First-principles data

r2SCAN+rVV10 predicts that one Ag atom on suspended single-layer 1H-MoS2 with two vertically aligned S vacancies, one per face (where it lands, in a periodic sheet of 79 atoms) has a highest filled level relative to the vacuum (on the atom's side) of -5.06 eV and a lowest empty level relative to the vacuum (on the atom's side) of -4.50 eV.
r2SCAN+rVV10 predicts that Ru single atom on pristine 1H-phase MoTe2 monolayer, free-standing (where it lands, in a periodic sheet of 63 atoms) has a highest filled level relative to the vacuum (on the atom's side) of -4.80 eV and a lowest empty level relative to the vacuum (on the atom's side) of -3.99 eV.
r2SCAN+rVV10 gives Zn single atom on pristine 1H-phase WSe2 monolayer, free-standing (where it lands, in a periodic sheet of 81 atoms) a highest filled level relative to the vacuum (on the atom's side) of -5.38 eV and a lowest empty level relative to the vacuum (on the atom's side) of -3.68 eV.
r2SCAN+rVV10 gives single Mn atom on freestanding monolayer 1H-MoSe2 with one Mo and its six coordinating Se atoms removed (where it lands, in a periodic sheet of 74 atoms) a highest filled level relative to the vacuum (on the atom's side) of -5.40 eV and a lowest empty level relative to the vacuum (on the atom's side) of -5.17 eV.
HSE06+rVV10 on r2SCAN+rVV10 geometries predicts that lone cobalt atom on a free-standing one-layer 1T-PtSe2 membrane with one missing Se atom in the top face (where it lands from above, in a periodic sheet of 47 atoms) has a highest filled level relative to the vacuum (on the atom's side) of -5.89 eV and a lowest empty level relative to the vacuum (on the atom's side) of -4.40 eV.
HSE06+rVV10 on r2SCAN+rVV10 geometries gives lone titanium atom on a free-standing one-layer 1H-MoSe2 membrane with one missing Se atom in the top face (where it lands from above, in a periodic sheet of 80 atoms) a highest filled level relative to the vacuum (on the atom's side) of -5.52 eV and a lowest empty level relative to the vacuum (on the atom's side) of -3.70 eV.
HSE06+rVV10 on r2SCAN+rVV10 geometries predicts that single Ir adatom on a free-standing h-BN monolayer containing a divacancy (where it lands, in a periodic sheet of 70 atoms) has a highest filled level relative to the vacuum (on the atom's side) of -5.57 eV and a lowest empty level relative to the vacuum (on the atom's side) of -3.77 eV.
HSE06+rVV10 on r2SCAN+rVV10 geometries predicts that single Ir atom on free-standing ML 1H-WSe2 with an in-plane Se divacancy, both vacancies in the top face at adjacent sites (where it lands from above, in a periodic sheet of 79 atoms) has a highest filled level relative to the vacuum (on the atom's side) of -5.20 eV and a lowest empty level relative to the vacuum (on the atom's side) of -4.07 eV.